First-principles data

crystal  symmetry  case  method  remark  result
NbB<sub>2</sub>  #191  interstitial Pt diffusion  RPBE on r2SCAN geometries  not checked against measurements  E<sub>m</sub> in the (001) plane 4.39 eV; E<sub>m</sub> (3D), upper bound 4.45 eV; transition-state solution energy of Pt, highest saddle, vs. elemental bulk Pt 10.86 eV; E<sub>int</sub> − E<sub>min</sub>, with E<sub>int</sub> for the true interstitial and E<sub>min</sub> for the lowest-energy form, on a host site 4.31 eV; E<sub>m</sub> for the direct interstitial mechanism, solute never residing on a host site 0.07 eV
Mo<sub>2</sub>C  #60  interstitial Ag diffusion, axes a < c < b  HSE06 on r2SCAN geometries  not checked against measurements; a hybrid on so coarse a k-mesh is unreliable in a metal  migration barrier E<sub>m</sub> (∥ [001]) 0.73 eV
diffusion of the Si self-interstitial along the coincidence interface of B20 CoSi(001) with N-terminated TiN(111)  -  matched at 6:15 surface cells, rotated by 0°, TiN strained by 1.5% and -2.4%  DFT-r2SCAN  this method missed its lab check; an idealized interface; the defect's lowest form includes an antisite, and might come apart; a path might leave an antisite behind; the host has moments that may be an artifact; not relaxed in its magnetic state; r2SCAN probably overstates its magnetism; the interface was relaxed in a higher electronic state  [010] migration barrier 2.35 eV; excess migration barrier over bulk for the easiest direction 0.74 eV; migration barrier in the easiest direction minus the bulk's, plus the segregation energy -5.24 eV
AlSc  #221  vacancy-mediated Pt diffusion, on Sc's site, paired with a vacancy of Sc  DFT-r2SCAN  not checked against measurements; the whole cell distorts, so it may depend on the cell's size; an upper bound; activation energies built on it missed their lab check  activation energy for migration in three dimensions 1.12 eV; energy of the highest solute–vacancy exchange transition state above the lowest-energy solute–vacancy pair 1.05 eV
Pd<sub>2</sub>Si  #189  interstitial Mo diffusion  DFT-r2SCAN  not checked against measurements; a lower, disordered structure isn't counted; the whole cell distorts, so it may depend on the cell's size  E<sub>m</sub> in the (001) plane 1.98 eV; transition-state solution energy of Mo, highest saddle, vs. elemental bulk Mo 4.24 eV
diffusion of the interstitial B in bulk NiAl  -  -  DFT-r2SCAN  this method missed its lab check  energy barrier for migration 0.26 eV
diffusion of the pair of substitutional Cu and a vacancy on Rh sites along the Σ3 (112)[1-10] symmetric tilt grain boundary in CsCl-type RhAl  -  -  DFT-r2SCAN  not checked against measurements; a path might leave an antisite behind  [11-1] migration barrier 3.69 eV; excess migration barrier over bulk for the easiest direction -0.04 eV; migration barrier in the easiest direction minus the bulk's, plus the segregation energy -0.97 eV
Ta<sub>2</sub>C  #164  interstitial Cd diffusion  optB86b-vdW on r2SCAN geometries  not checked against measurements  E<sub>m</sub> in the (001) plane 3.48 eV; E<sub>m</sub> (3D), upper bound 4.19 eV; transition-state solution energy of Cd, highest saddle, vs. elemental bulk Cd 11.56 eV; E<sub>int</sub> − E<sub>min</sub>, with E<sub>int</sub> for the true interstitial and E<sub>min</sub> for the lowest-energy form, on a host site 0.77 eV; E<sub>m</sub> for the direct interstitial mechanism, solute never residing on a host site 3.01 eV
Ta2N  P-31m  Na migration by the vacancy mechanism, on Ta's site, paired with a vacancy of Ta  optB86b-vdW on r2SCAN geometries  not checked against measurements; activation energies built on it missed their lab check  E<sub>m</sub> in the (001) plane 3.99 eV; E<sub>m</sub> (3D), upper bound 4.43 eV; energy of the highest solute–vacancy exchange transition state above the lowest-energy solute–vacancy pair 1.60 eV
diffusion of the interstitial N along the coincidence interface of C54 TiSi2(001) with bcc Ta(110)  -  matched at 6:15 surface cells, rotated by 10.7°, Ta strained by 1.6% and 0.2%, with a the shortest axis and c the longest  DFT-r2SCAN  this method missed its lab check; an idealized interface; the defect probably lies lower away from the interface  [110] migration barrier 1.86 eV; E<sub>a</sub> for in-plane migration perpendicular to [110] 1.86 eV; excess migration barrier over bulk for the easiest direction 0.93 eV; migration barrier in the easiest direction minus the bulk's, plus the segregation energy -2.39 eV
Mo3Si  Pm-3n  Fe migration by the interstitial mechanism  PBEsol on r2SCAN geometries  not checked against measurements  activation energy for migration in three dimensions 0.96 eV; transition-state solution energy of Fe, highest saddle, vs. elemental bulk Fe 5.59 eV
cubic Y<sub>2</sub>O<sub>3</sub>  -  interstitial Pt diffusion, path: the lowest for long-range travel, charge +2  DFT-HSE06  not checked against measurements  diffusion energy barrier 1.53 eV
MoN  Pnma  Zn migration by the interstitial mechanism, axes b < c < a  optB86b-vdW on r2SCAN geometries  not checked against measurements; the perfect host can distort, which makes this less sure  migration barrier E<sub>m</sub> (∥ [010]) 1.79 eV; E<sub>m</sub> in the (100) plane 1.86 eV; activation energy for migration in three dimensions 2.78 eV; transition-state solution energy of Zn, highest saddle, vs. elemental bulk Zn 9.01 eV
TiB2  P6/mmm  Be migration by the interstitial mechanism  RPBE on r2SCAN geometries  not checked against measurements  E<sub>m</sub> in the (001) plane 0.51 eV; activation energy for migration in three dimensions 1.26 eV; E<sub>int</sub> − E<sub>min</sub>, with E<sub>int</sub> for the true interstitial and E<sub>min</sub> for the lowest-energy form, on a host site 0.23 eV; E<sub>m</sub> for the direct interstitial mechanism, solute never residing on a host site 0.29 eV
Ti adatom on Si/Ti-terminated C54 TiSi2(100)  -  ideal cut, with a the shortest axis and c the longest  DFT-PBEsol  the same calculation in r2SCAN missed its lab check on pure metals' adatoms; a lower path may exist; may depend on the cell's size; uses lower magnetic states in which it wasn't relaxed; this ideal face wouldn't be stable in equilibrium; the path runs obliquely to this direction  migration energy E<sub>m</sub> for motion across [0-11] 2.03 eV; diffusion activation energy Q = E<sub>f</sub> + E<sub>m</sub> across [0-11], stoichiometric crystal at 300 °C 2.19 eV; ΔE<sub>mig</sub> (⊥ [0-11], relative to lowest metastable state on path) 1.00 eV
TaC  #225  vacancy-mediated Rh diffusion, on C's site, paired with a vacancy of C  RPBE on r2SCAN geometries  not checked against measurements; activation energies built on it missed their lab check  activation energy for migration in three dimensions 2.83 eV; energy of the highest solute–vacancy exchange transition state above the lowest-energy solute–vacancy pair 1.96 eV
diffusion of the pair of substitutional C and a vacancy on Si sites in bulk tetragonal WSi2  -  -  DFT-PBEsol  the same calculation in r2SCAN missed its lab check  energy barrier for migration 1.92 eV
Si<sub>2</sub>N<sub>2</sub>O  #36  interstitial Ag diffusion, path: the lowest for long-range travel along one line, charge +1  DFT-HSE06  not checked against measurements  diffusion energy barrier 0.64 eV; migration volume (positive if pressure raises the barrier) 5.2 Å3; strain derivative of the migration barrier for biaxial strain in the (001) plane (tensile positive) -82 meV/%; strain derivative of the migration barrier for uniaxial stress along [100] (tensile strain positive) 11 meV/%
cubic BAs  F-43m  Au migration by the interstitial mechanism, path: the lowest for long-range travel, charge +1  DFT-r2SCAN  not checked against measurements  diffusion energy barrier 0.67 eV; migration volume (positive if pressure raises the barrier) 5.0 Å3; strain derivative of the migration barrier for biaxial strain in the (001) plane (tensile positive), minimum over orientations -102 meV/%; strain derivative of the migration barrier for biaxial strain in the (001) plane (tensile positive), maximum over orientations 2 meV/%; lower limit over orientations of the slope of hopping barrier versus tensile strain, uniaxial loading along [110] -113 meV/%; (∂E<sub>m</sub>/∂ε)_max over orientations, uniaxial stress along [110], tension positive 115 meV/%
zincblende GaAs  #216  vacancy-mediated Se diffusion on the As sublattice, path: the lowest for long-range travel, charge -2  DFT-HSE06  -  diffusion energy barrier 3.11 eV
AlTi<sub>2</sub>C  #194  vacancy-mediated Cd diffusion, on Al's site, paired with a vacancy of Al  PBEsol on r2SCAN geometries  not checked against measurements; activation energies built on it missed their lab check  E<sub>m</sub> in the (001) plane 0.84 eV; energy of the highest solute–vacancy exchange transition state above the lowest-energy solute–vacancy pair 0.57 eV
NbC  #225  interstitial In diffusion  RPBE on r2SCAN geometries  not checked against measurements; the ideal crystal is unstable in this method  activation energy for migration in three dimensions 3.58 eV; transition-state solution energy of In, highest saddle, vs. elemental bulk In 14.35 eV; E<sub>int</sub> − E<sub>min</sub>, with E<sub>int</sub> for the true interstitial and E<sub>min</sub> for the lowest-energy form, on a host site 2.03 eV; E<sub>m</sub> for the direct interstitial mechanism, solute never residing on a host site 1.55 eV
AlTi<sub>2</sub>N  #194  interstitial Fe diffusion  optB86b-vdW on r2SCAN geometries  not checked against measurements  E<sub>m</sub> in the (001) plane 0.37 eV; E<sub>m</sub> (3D), upper bound 4.75 eV; transition-state solution energy of Fe, highest saddle, vs. elemental bulk Fe 2.22 eV
Nb  #229  vacancy-mediated Be diffusion, on Nb's site, paired with a vacancy of Nb  DFT-r2SCAN  not checked against measurements  activation energy for migration in three dimensions 1.06 eV; energy of the highest solute–vacancy exchange transition state above the lowest-energy solute–vacancy pair 1.06 eV; solute–vacancy binding enthalpy at 0 K (positive when the pair is bound) 0.44 eV
zinc-blende GaP  F-43m  He migration by the interstitial mechanism, path: the lowest for long-range travel, charge 0  DFT-r2SCAN  not checked against measurements  diffusion energy barrier 0.78 eV; migration volume (positive if pressure raises the barrier) 2.5 Å3; strain derivative of the migration barrier for biaxial strain in the (001) plane (tensile positive) -15 meV/%; lower limit over orientations of the slope of hopping barrier versus tensile strain, uniaxial loading along [110] -27 meV/%; (∂E<sub>m</sub>/∂ε)_max over orientations, uniaxial stress along [110], tension positive 12 meV/%
diffusion of the interstitial O in bulk B20 CoSi  -  -  DFT-PBEsol  the same calculation in r2SCAN missed its lab check; not relaxed in its magnetic state  energy barrier for migration 0.97 eV
alpha-Ti  -  vacancy-mediated Pt diffusion on the Ti sublattice, path: the lowest for long-range travel within one plane  RPBE  -  diffusion energy barrier 0.84 eV
diffusion of the Si self-interstitial along the coincidence interface of B20 CoSi(001) with Ti(0001)  -  matched at 6:15 surface cells, rotated by 0°, Ti strained by 3.4% and -0.5%  DFT-PBEsol  the same calculation in r2SCAN missed its lab check; an idealized interface; metastable, as the host can rebuild around the defect; not relaxed in its magnetic state; the interface was relaxed in a higher electronic state  [010] migration barrier 2.94 eV
AlIr  #221  vacancy-mediated W diffusion, on Ir's site, paired with a vacancy of Ir  PBEsol on r2SCAN geometries  not checked against measurements; a structure wasn't relaxed in its final electronic state; an upper bound; activation energies built on it missed their lab check  activation energy for migration in three dimensions 4.80 eV; energy of the highest solute–vacancy exchange transition state above the lowest-energy solute–vacancy pair 4.30 eV
ZrB<sub>2</sub>  #191  vacancy-mediated Re diffusion, on Zr's site, paired with a vacancy of Zr  optB86b-vdW on r2SCAN geometries  not checked against measurements; activation energies built on it missed their lab check  E<sub>m</sub> in the (001) plane 5.91 eV; E<sub>m</sub> (3D), upper bound 8.40 eV; energy of the highest solute–vacancy exchange transition state above the lowest-energy solute–vacancy pair 5.91 eV
ZrC  #225  vacancy-mediated Ir diffusion, on C's site, paired with a vacancy of C  optB86b-vdW on r2SCAN geometries  not checked against measurements; activation energies built on it missed their lab check  activation energy for migration in three dimensions 2.74 eV; energy of the highest solute–vacancy exchange transition state above the lowest-energy solute–vacancy pair 1.16 eV
Nb<sub>4</sub>N<sub>3</sub>  #139  vacancy-mediated Hf diffusion, on Nb's site, paired with a vacancy of Nb  optB86b-vdW on r2SCAN geometries  not checked against measurements; activation energies built on it missed their lab check  E<sub>m</sub> in the (001) plane 3.84 eV; E<sub>m</sub> (3D), upper bound 4.47 eV; energy of the highest solute–vacancy exchange transition state above the lowest-energy solute–vacancy pair 3.08 eV